single Ge adatom on the Ag(100) surface by transition-state theory on r²SCAN+rVV10 (remark: this method missed its lab check on barriers; the prefactor is assumed, and may be tenfold off) → atomic exchange rate per path, adatom with surface atom, at 25 °C 720 s⁻¹, atomic exchange rate per path, adatom with surface atom, at 100 °C 62000 s⁻¹, atomic exchange rate per path, adatom with surface atom, at 250 °C 1e+07 s⁻¹, atomic exchange rate per path, adatom with surface atom, at 400 °C 1.7e+08 s⁻¹
single Al adatom on the Cu(110) surface by transition-state theory on RPBE with r²SCAN+rVV10's prefactor (remark: the same calculation in r2SCAN+rVV10 missed its lab check on barriers; the prefactor is assumed, and may be tenfold off) → atomic exchange rate per path, adatom with surface atom, at 25 °C 3.4e+09 s⁻¹, atomic exchange rate per path, adatom with surface atom, at 100 °C 1.4e+10 s⁻¹, atomic exchange rate per path, adatom with surface atom, at 250 °C 6.7e+10 s⁻¹, atomic exchange rate per path, adatom with surface atom, at 400 °C 1.6e+11 s⁻¹